Computed values

PET-MAD-S 1.6 (machine-learned potential) gives NaSnF2I (P21/m) an arithmetic mean of the Voigt and Reuss shear moduli of 12.64 GPa, an isotropic Young's modulus in the Voigt–Reuss–Hill (VRH) scheme of 32.76 GPa, a Poisson's ratio (Hill) of 0.296, a longitudinal sound velocity v$_l$ (polycrystalline) of 3.153 km/s, a transverse sound velocity v$_t$ of the polycrystalline aggregate of 1.696 km/s and a Debye temperature Θ$_D$ from the average sound velocity of 197.7 K.

WC gives Zn2La3YO8 (Amm2) (remark: doubtful: it includes the strain energy of another functional's geometry) a ΔH$_f$ of -3.01 eV per atom.

r²SCAN+SOC predicts that TaMo$_2$Pt$_2$Al$_4$ (C222) (at 4 GPa) has a density of states within about 0.2 eV of the Fermi energy of 0.710 states/eV per atom.

PBEsol+DMFT predicts that FeCoPt2Ni4 (P-4m2) has a largest long-lived d-shell local moment in the paramagnetic state of 2.641 Bohr magnetons and a largest instantaneous d-shell moment m$_{inst}$ of 2.845 Bohr magnetons.